Simulation summary

hexagonal TiNi7 [P-6m2, no. 187] / DFT-PBEsol / Debye temperature (elastic): 463.1 K
InAl3N3P [Cm] / DFT (r2SCAN) / Debye temperature (elastic): 490.9 K
tetragonal RuCuAl2 [P4/mmm, no. 123] / WC / Debye temperature (elastic): 509.9 K
monoclinic C3Si7 [Cm, no. 8] / PET-OMat-S (machine-learned potential) / Debye temperature (elastic): 785.7 K